Computed values

1. tetragonal SrTiO3 in I4/mcm, Hg on Ti's site, charge -1, spin 1/2, about C1 symmetry, nucleus: Sr with 11 O at 2.54 to 2.91 Å, 3.41 Å from the atom with the most spin, mean of 2 alike: PBEsol on HSE06 geometries (remark: this charge is never the stable one; some of the distortion may be the host's own) CQ(⁸⁷Sr) -13.9 MHz, integrated spin magnetization in the atom's Voronoi volume -0.001 electrons
2. hafnium zirconate in Pc, #7, Sr substituting for Hf adjacent to F substituting for O (SrHf–FO), polar orthorhombic phase, Hf and Zr in alternate (001) planes, charge 0, spin 1/2, on the O site with 2 Hf and 1 Zr at a mean 2.11 Å, about C1 symmetry, nucleus: Sr with 1 F at 2.25 Å and 7 O at 2.31 to 3.13 Å, part of the defect, 4.67 Å from the atom with the most spin: r2SCAN on HSE06 geometries (remark: this charge is never the stable one; the defect's images may have set the spin's place) CQ(⁸⁷Sr) -22.8 MHz, integrated spin magnetization in the atom's Voronoi volume 0.007 electrons
3. ferroelectric orthorhombic hafnium dioxide, Sr substituting for Hf (SrHf), charge -1, spin 1/2, about C1 symmetry, nucleus: Sr with 8 O at 2.32 to 3.04 Å, part of the defect, 2.33 Å from the atom with the most spin: PBEsol on HSE06 geometries (remark: this charge is never the stable one; the electron may be partly the host's own) CQ(⁸⁷Sr) -54.3 MHz, integrated spin magnetization in the atom's Voronoi volume 0.021 electrons